Calculations on interstitial O near the interface of monoclinic HfO2(001) on amorphous SiO2 (0.3 Å into the monoclinic HfO2 from interface 2, bonded to 2 Si at charge +2, bonded to 2 Si at charge -2) with DFT-HSE06 (remark: one site in one model; the defect moves or rebonds away from this site; this method missed its lab check) yield an Et − EV (0/-2, m-HfO2) of 2.47 eV, a (0/-2) defect level below EC of monoclinic HfO2 of 3.21 eV, a (0/-2) charge transition level above the a-SiO2 VBM of 3.08 eV and a depth of the (0/-2) defect level below the conduction band edge of amorphous SiO2 of 4.39 eV.